rutile GeO2 (space group P42/mnm, tetragonal), Ag_Ge, charge 0, spin 1/2, about D2h symmetry, nucleus: Ge with 6 O at 1.82 to 1.92 Å, 3.48 Å from the atom with the most spin, mean of 4 alike
functional: DD-PBE0 on HSE06 geometries
remark: the isotropic part lacks core polarization
isotropic hyperfine coupling A_iso of the ⁷³Ge nucleus: 0.54 MHz
b(⁷³Ge) (hyperfine tensor with A∥ = a + 2b): -0.39 MHz

diamond-cubic Ge (space group Fd-3m), Ru on Ge's site, at the measured lattice, charge -1, spin 1/2, about C3v symmetry, nucleus: Ge with 4 Ge at 2.45 Å, 4.08 Å from the atom with the most spin, mean of 3 alike
functional: DD-PBE0 on HSE06 geometries
remark: sensitive to the k-mesh; rough, as it's sensitive to the k-mesh; the isotropic part lacks core polarization
isotropic hyperfine coupling A_iso of the ⁷³Ge nucleus: -42.8 MHz
b(⁷³Ge) (hyperfine tensor with A∥ = a + 2b): -1.05 MHz